Computed values

PBEsol on HSE06 geometries run on amorphous SiO₂ with an amorphous HfO₂ overlayer, interstitial H (charge -1; 3.0 Å into the amorphous HfO2 from the interface; nearest its centre are H at 0.0 Å, Hf at 1.9 Å and Hf at 2.0 Å) in a stack (remark: atoms' shifts narrowly missed their lab check; one small model of the interface) finished: initial-state Hf 4f binding-energy shift caused by the defect (one atom 2.5 Å from the defect's centre) = -0.03 eV, initial-state O 1s binding-energy shift caused by the defect (one atom 2.7 Å from the defect's centre) = -0.09 eV, initial-state O 1s binding-energy shift caused by the defect (one atom 2.8 Å from the defect's centre) = -0.14 eV, initial-state O 1s binding-energy shift caused by the defect (one atom 3.1 Å from the defect's centre) = -0.21 eV, initial-state O 1s binding-energy shift caused by the defect (mean over 2 atoms 3.5 Å from the defect's centre, the lower in value of 2 sorts there) = -0.18 eV, initial-state O 1s binding-energy shift caused by the defect (one atom 3.5 Å from the defect's centre, the higher in value of 2 sorts there) = -0.13 eV
PBEsol on r2SCAN geometries run on amorphous HfO2 between TiN(001) electrodes with 5.2 more O per nm², Al on Hf's site (3.1 Å into the amorphous HfO2 from the electrode's outer plane; nearest its centre are Al at 0.0 Å, O at 1.8 Å and O at 1.8 Å) in a stack (remark: atoms' shifts narrowly missed their lab check; one small model of the interface; the stack has a lower, rebuilt form; includes a wider rearrangement of the stack) finished: initial-state Hf 4f binding-energy shift caused by the defect (one atom 3.5 Å from the defect's centre, the lower in value of 2 sorts there) = -0.24 eV, initial-state Hf 4f binding-energy shift caused by the defect (one atom 3.5 Å from the defect's centre, the higher in value of 2 sorts there) = 0.07 eV